Computed values

Compound, Symmetry, Case, Functional, Result
CuO₆RuSr₂, Cm, -, r2SCAN meta-GGA, average volume per atom 12 Å^3/atom
GaS₃Y₄, I4/mmm, -, r2SCAN+rVV10, bulk modulus K 87 GPa
silver pyrovanadate (Ag₄V₂O₇), C2/c, -, r2SCAN meta-GGA, formation enthalpy -1.5 eV per atom
Ca₃MnN₃, R3̄c, -, r2SCAN meta-GGA, calculated VBM–CBM gap 0.0 eV
copper thiophosphate (Cu₃PS₄), I4̄2m, -, a fit to the RPA's screening (on r2SCAN's bands), screening wavenumber 1.32 Å⁻¹
O₆Rh₃Y, C2/m, -, r2SCAN meta-GGA, formation enthalpy -1.6 eV per atom
Sc3InO2, Pmmn, (101) surface, r2SCAN meta-GGA, workfunction 3.5 eV
AgBa₂BiTe, P6₃/mmc, -, HSE06 hybrid DFT, calculated VBM–CBM gap 0.7 eV